When a free-standing (-111) film of 5 cation layers cut from monoclinic (P21/c) Hf0.5Zr0.5O2 (Hf and Zr in alternate planes, with 4 HF taken up on each face per 44 Å² cell) is calculated with one-shot HSE06 on r²SCAN+rVV10 orbitals and geometries (remark: not checked against measurements; sensitive to the arrangement of H; the k-mesh can miss a band edge), the electron affinity (from the bulk band edge, face with the higher vacuum level) is 2.07 eV and the electron affinity (from the bulk band edge, face with the lower vacuum level) is 1.97 eV.
When an M-phase (P21/c) HfO2 (100) film with 6 layers of metal ions and vacuum on both sides (after adsorption of 1 HF per 27 Å² on each of the two surfaces) is calculated with HSE06 on r²SCAN+rVV10 geometries (remark: not checked against measurements; sensitive to the arrangement of H; the k-mesh can miss a band edge), the electron affinity (from the bulk band edge, mean of both faces) is 3.44 eV.
When an M-phase (P21/c) ZrO2 (110) film with 8 layers of metal ions and vacuum on both sides (after adsorption of 3 H2O per 39 Å² on each of the two surfaces) is calculated with r²SCAN+rVV10 (remark: not checked against measurements; sensitive to the arrangement of H; the k-mesh can miss a band edge), the electron affinity (from the bulk band edge, mean of both faces) is 2.08 eV.